First-principles data

Within DFT (PBEsol), SnGeSi4 in P3m1 is found to have a C33 of 159.9 GPa, a C44 of 42.22 GPa, a ν_H of 0.256, a Vickers hardness H_V from an empirical formula of 6.637 GPa, a polycrystalline longitudinal elastic wave velocity v_l of 6.000 km/s and a transverse acoustic velocity v_T in polycrystalline form of 3.437 km/s. HfV₅ in No. 164 was studied in DFT (PBEsol), where its C33 equals 211.8 GPa, its C44 equals 56.23 GPa, its Drude ħω_p (rms average over x, y and z) equals 4.333 eV, its ab-plane unscreened plasma frequency equals 4.083 eV, its ħω_p,c equals 4.793 eV and its directionally averaged resistivity–mean free path product equals 7.445 10⁻¹⁶ Ω m². NbV₂C₂ in No. 166 was studied in DFT (PBEsol), where its C33 equals 434.5 GPa, its C44 equals 102.5 GPa, its ν_H equals 0.265, its polycrystalline longitudinal elastic wave velocity v_l equals 8.038 km/s, its transverse acoustic velocity v_T in polycrystalline form equals 4.543 km/s and its θ_D from elastic constants equals 678.4 K. ZnAlInTiO6 in R3 was studied in DFT (PBEsol), where its C33 equals 271.8 GPa, its C44 equals 57.78 GPa, its maximum zone-centre phonon frequency ω_max of the modelled cell equals 681.1 1/cm, its alloy formation enthalpy from the R3 parent compounds ZnIn₂TiO₆ and ZnAl₂TiO₆ equals 25.73 meV atom⁻¹, its ν_H equals 0.336 and its polycrystalline longitudinal elastic wave velocity v_l equals 6.865 km/s. SrSc2TiO6 in P-3m1 was studied in DFT (PBEsol), where its C33 equals 250.6 GPa, its C44 equals 41.22 GPa, its ν_H equals 0.376, its polycrystalline longitudinal elastic wave velocity v_l equals 7.000 km/s, its transverse acoustic velocity v_T in polycrystalline form equals 3.116 km/s and its θ_D from elastic constants equals 447.7 K. Within vdW-DF2, CaNi2InZn2 in P-3m1 is found to have a C33 of 48.12 GPa, a C44 of 22.47 GPa, a ν_H of 0.347, a polycrystalline longitudinal elastic wave velocity v_l of 3.652 km/s, a transverse acoustic velocity v_T in polycrystalline form of 1.766 km/s and a θ_D from elastic constants of 219.8 K. Within hybrid DFT (HSE06), TiTaZrAl₅ in No. 123 is found to have a C33 of 235.4 GPa, a C44 of 100.8 GPa, a ν_H of 0.222, a polycrystalline longitudinal elastic wave velocity v_l of 6.441 km/s, a transverse acoustic velocity v_T in polycrystalline form of 3.850 km/s and a θ_D from elastic constants of 496.1 K. Within DFT (PBEsol), LaMo₂Ge₂C in No. 123 is found to have a C33 of 271.2 GPa, a C44 of 87.33 GPa, a ν_H of 0.254, a polycrystalline longitudinal elastic wave velocity v_l of 6.099 km/s, a transverse acoustic velocity v_T in polycrystalline form of 3.503 km/s and a θ_D from elastic constants of 454.3 K. Within hybrid DFT (HSE06), In4NPAs2 in P3m1 is found to have a C33 of 139.7 GPa, a C44 of 26.67 GPa, a ν_H of 0.318, a Vickers hardness H_V from an empirical formula of 4.350 GPa, a polycrystalline longitudinal elastic wave velocity v_l of 4.395 km/s and a transverse acoustic velocity v_T in polycrystalline form of 2.270 km/s. Zr₂VSi₂ in No. 127 was studied in DFT (PBEsol), where its C33 equals 247.1 GPa, its C44 equals 139.7 GPa, its ν_H equals 0.224, its polycrystalline longitudinal elastic wave velocity v_l equals 7.231 km/s, its transverse acoustic velocity v_T in polycrystalline form equals 4.313 km/s and its θ_D from elastic constants equals 557.7 K. Ti₃MgN₂ in No. 194 was studied in DFT (PBEsol), where its C33 equals 230.8 GPa, its C44 equals 72.54 GPa, its ν_H equals 0.220, its polycrystalline longitudinal elastic wave velocity v_l equals 7.889 km/s, its transverse acoustic velocity v_T in polycrystalline form equals 4.729 km/s and its θ_D from elastic constants equals 667.9 K. Within DFT (PBEsol), TaCo2As2 in P-3m1 is found to have a C33 of 275.9 GPa, a C44 of 67.05 GPa, a ν_H of 0.354, a polycrystalline longitudinal elastic wave velocity v_l of 5.178 km/s, a transverse acoustic velocity v_T in polycrystalline form of 2.459 km/s and a θ_D from elastic constants of 338.0 K. Within DFT (PBEsol), LaPtBiO₆ in No. 149 is found to have a C33 of 140.1 GPa, a C44 of 57.08 GPa, a ν_H of 0.339, a polycrystalline longitudinal elastic wave velocity v_l of 4.909 km/s, a transverse acoustic velocity v_T in polycrystalline form of 2.422 km/s and a θ_D from elastic constants of 332.0 K. Within DFT (PBEsol), BaHfP₂O₈ in No. 164 is found to have a C33 of 82.40 GPa, a C44 of 43.16 GPa, a ν_H of 0.251, a polycrystalline longitudinal elastic wave velocity v_l of 5.206 km/s, a transverse acoustic velocity v_T in polycrystalline form of 3.004 km/s and a θ_D from elastic constants of 403.6 K. Sc₂ZnAl₃ in No. 194 was studied in hybrid DFT (HSE06), where its C33 equals 162.1 GPa, its C44 equals 63.50 GPa, its ν_H equals 0.209, its polycrystalline longitudinal elastic wave velocity v_l equals 6.914 km/s, its transverse acoustic velocity v_T in polycrystalline form equals 4.196 km/s and its θ_D from elastic constants equals 528.4 K. Ta₂CoIr₃ in No. 166 was studied in DFT (PBEsol), where its C33 equals 543.3 GPa, its C44 equals 117.7 GPa, its ν_H equals 0.307, its polycrystalline longitudinal elastic wave velocity v_l equals 5.157 km/s, its transverse acoustic velocity v_T in polycrystalline form equals 2.719 km/s and its θ_D from elastic constants equals 368.8 K.